splitting of Si(CH3)2* into co-products SiCH3* and CH3* on the (0001) face of ruthenium by RPBE//rev-vdW-DF2 (remark: not checked against measurements) → reaction energy (each species adsorbed separately) -0.41 eV
clean Mo(110), reaction C4H11OSi* + H2 → SiMe3(OMe) + H* at a full inhibitor layer of methoxytrimethylsilane (bound by SiMe3(OMe) → SiC4H11O* + ½ H2; 2.6 per nm²), 1.54 nm² supercell by optB88-vdW//r²SCAN+rVV10 (remark: r2SCAN+rVV10 missed its lab check on layers' densities and losses) → reaction energy (from the separated reactants to the adsorbed products) -0.42 eV, reaction energy (from the separated reactants to the separated products) 0.53 eV, desorption energy of the gaseous product 0.94 eV
amorphous SiO2 with 4.1 OH per nm², reaction O-[C3H9Si]* + HfCp2Me2 → O-Hf(C5H5)2Me* + [C3H9Si]Me (HfCp2Me2 = bis(cyclopentadienyl)dimethylhafnium) at a full inhibitor layer of (dimethylamino)trimethylsilane (bound by SiMe3(NMe2) + H* → SiC3H9* + C2H7N; 2.8 per nm²), less one molecule per cell,, 1.45 nm² cell by r²SCAN+rVV10 (remark: not checked against measurements; one patch of a glass that a learned potential made; the separated products may be too high; the slab has a lower form) → reaction energy (from the separated reactants to the separated products) -0.74 eV
surface reaction Al(CH3CH(CH2)CH3)2(acac)(ads) → Al(CH3CH(CH2)CH3)(acac)(ads) + CH3CH(CH2)CH3(ads) on Al/Rh-terminated RhAl(110), acac: acetylacetonate by r²SCAN+rVV10//rev-vdW-DF2 (remark: this method puts whole depositions too far uphill) → reaction energy (each species adsorbed separately) -0.52 eV